{"compound": "ZnIn2TeS3", "space_group": "P1", "system": "electrons", "method": "HSE06 + spin-orbit coupling", "Seebeck coefficient at 300 K (doping 1e+18 per cm³) [μV/K]": -292, "Seebeck coefficient at 300 K (doping 1e+19 per cm³) [μV/K]": -118, "Seebeck coefficient at 300 K (doping 1e+20 per cm³) [μV/K]": -32}
{"compound": "K2WO4", "space_group": "C2/m", "system": "holes", "method": "HSE06 + spin-orbit coupling", "Seebeck coefficient at 300 K (doping 1e+18 per cm³) [μV/K]": 639, "Seebeck coefficient at 300 K (doping 1e+19 per cm³) [μV/K]": 441, "Seebeck coefficient at 300 K (doping 1e+20 per cm³) [μV/K]": 248, "Seebeck coefficient at 300 K (doping 1e+21 per cm³) [μV/K]": 87}
{"compound": "PdNa2F4", "space_group": "P2_1/c", "system": "free holes", "method": "HSE06 + spin-orbit coupling", "Seebeck coefficient at 300 K (doping 1e+18 per cm³) [μV/K]": 737, "Seebeck coefficient at 300 K (doping 1e+19 per cm³) [μV/K]": 539, "Seebeck coefficient at 300 K (doping 1e+20 per cm³) [μV/K]": 341, "Seebeck coefficient at 300 K (doping 1e+21 per cm³) [μV/K]": 144}
{"compound": "AlBa3P3", "space_group": "Cmce", "system": "electron carriers", "method": "r2SCAN + spin-orbit coupling", "remark": "The undoped crystal's own electrons and holes change the coefficient by 10 μV/K or more up to 10¹⁸ per cm³ at 900 K, and the second set's often at heavier doping and lower temperature too. Those values hang on the gap, and on giving electrons and holes the same relaxation time. r2SCAN usually makes a gap too narrow. HSE06 gives these bands a gap of 1.31 eV", "Seebeck coefficient at 300 K (doping 1e+18 per cm³) [μV/K]": -466, "Seebeck coefficient at 300 K (doping 1e+19 per cm³) [μV/K]": -271, "Seebeck coefficient at 300 K (doping 1e+20 per cm³) [μV/K]": -105, "Seebeck coefficient at 300 K (doping 1e+21 per cm³) [μV/K]": -27}
{"compound": "ZnC8O4F4·4H2O", "space_group": "P-1", "system": "electron carriers", "method": "r2SCAN + spin-orbit coupling", "remark": "The electrons are so heavy that they may hop rather than move in bands, which the calculation assumes", "Seebeck coefficient at 300 K (doping 1e+18 per cm³) [μV/K]": -682, "Seebeck coefficient at 300 K (doping 1e+19 per cm³) [μV/K]": -484, "Seebeck coefficient at 300 K (doping 1e+20 per cm³) [μV/K]": -287, "Seebeck coefficient at 300 K (doping 1e+21 per cm³) [μV/K]": -100}
{"compound": "Sr2CaWO6", "space_group": "P21/c", "system": "electrons", "method": "HSE06 + spin-orbit coupling", "Seebeck coefficient at 300 K (doping 1e+18 per cm³) [μV/K]": -543, "Seebeck coefficient at 300 K (doping 1e+19 per cm³) [μV/K]": -350, "Seebeck coefficient at 300 K (doping 1e+20 per cm³) [μV/K]": -186, "Seebeck coefficient at 300 K (doping 1e+21 per cm³) [μV/K]": -87}
{"compound": "ZrCaSi2O7", "space_group": "C2", "system": "electron carriers", "method": "r2SCAN + spin-orbit coupling", "Seebeck coefficient at 300 K (doping 1e+18 per cm³) [μV/K]": -670, "Seebeck coefficient at 300 K (doping 1e+19 per cm³) [μV/K]": -472, "Seebeck coefficient at 300 K (doping 1e+20 per cm³) [μV/K]": -281, "Seebeck coefficient at 300 K (doping 1e+21 per cm³) [μV/K]": -118}
{"compound": "SnHPO3", "space_group": "Cc", "system": "holes", "method": "r2SCAN + spin-orbit coupling", "Seebeck coefficient at 300 K (doping 1e+18 per cm³) [μV/K]": 580, "Seebeck coefficient at 300 K (doping 1e+19 per cm³) [μV/K]": 382, "Seebeck coefficient at 300 K (doping 1e+20 per cm³) [μV/K]": 191, "Seebeck coefficient at 300 K (doping 1e+21 per cm³) [μV/K]": 53}